{"compound": "tetragonal (P42/nmc) ZrO2 with uncompensated O vacancies on 1.56% of the O sites", "system": "clamped to the polar phase's (111) plane at 0% biaxial strain, in its own lowest orientation, Zr32O63 cell", "method": "r2SCAN", "remark": "not checked against measurements", "mean high-frequency relative permittivity": 5.27}
{"compound": "tetragonal (P42/nmc) HfO2 with uncompensated O vacancies on 3.12% of the O sites", "system": "clamped to the polar phase's (001) plane at 0% biaxial strain, in its own lowest orientation, Hf32O62 cell", "method": "PBEsol", "remark": "not checked against measurements; the tetragonal cell is distorted, and is tetragonal only on average", "mean high-frequency relative permittivity": 5.63}
{"compound": "calcium-doped tetragonal ZrO2 (space group P42/nmc) with Ca on 6.25% of its cation sites and compensating vacancies on 3.12% of its O sites", "system": "clamped to the polar phase's (111) plane at -2% biaxial strain, in its own lowest orientation, one quasi-random Zr30Ca2O62 cell", "method": "PBEsol", "remark": "not checked against measurements; the tetragonal cell is distorted, and is tetragonal only on average", "mean high-frequency relative permittivity": 5.41}
{"compound": "monoclinic (P21/c) Hf0.5Zr0.5O2 with In on 18.8% of the cation sites and compensating vacancies on 4.69% of the O sites", "system": "stress-free, one quasi-random Hf13Zr13In6O61 cell", "method": "LDA", "remark": "not checked against measurements", "mean high-frequency relative permittivity": 4.96}
{"compound": "polar Pca2₁ ZrO2 with cation-site fractions of 3.12% La and 3.12% Nb", "system": "stress-free, one quasi-random Zr30LaNbO64 cell", "method": "LDA", "remark": "not checked against measurements", "mean high-frequency relative permittivity": 5.54}
{"compound": "Nb,N-codoped polar orthorhombic ZrO2 (Pca2₁) with Nb on 6.25% of cation sites and N on 3.12% of anion sites", "system": "stress-free, one quasi-random Zr30Nb2O62N2 cell", "method": "PBEsol", "remark": "not checked against measurements", "mean high-frequency relative permittivity": 5.75}
{"compound": "monoclinic ZrO2 (P21/c) alloyed with Al and W at 12.5% and 6.25% of the metal sites, respectively", "system": "stress-free, one quasi-random Zr26Al4W2O64 cell", "method": "r2SCAN", "remark": "not checked against measurements", "mean high-frequency relative permittivity": 4.77}
{"compound": "Sn-doped t-Hf0.5Zr0.5O2 (P42/nmc, 6.25% Sn on cation sites)", "system": "clamped to the polar phase's (001) plane at -2% biaxial strain, in its own lowest orientation, one quasi-random Hf15Zr15Sn2O64 cell", "method": "r2SCAN", "remark": "not checked against measurements; the tetragonal cell is distorted, and is tetragonal only on average", "mean high-frequency relative permittivity": 4.81}